1. h-BN-like AlN with 8.33% Dy substitution on the cation sublattice, layers constrained to be planar, cell and ions relaxed to zero stress, single Al44Dy4N48 SQS cell: DFT-r2SCAN (remark: not checked against measurements) energy above the wurtzite phase 232.9 meV per formula unit
2. zincblende GaN with 2.08% B cation substitution, cell and ions relaxed to zero stress, single Ga47BN48 SQS cell: DFT (LDA) (remark: not checked against measurements) energy above the wurtzite phase 9.2 meV per formula unit